When bis(ethylcyclopentadienyl)ruthenium adsorbed on a full inhibitor layer of 1,3-dimethylimidazol-2-ylidene (bound by IMe + H* → C5H9N2*; 0.7 per nm²) on amorphous SiO2 with 4.1 OH/nm² (at a gas pressure of 10 Pa, in a 1.45 nm² simulation cell) is calculated with transition-state theory on rev-vdW-DF2//r²SCAN+rVV10 (remark: not checked against measurements; one patch of a glass that a learned potential made; the slab has a lower form; with estimated vibrations), the log10 θ_mol,eq (fractional, non-reactive) at 250 °C is -5.6.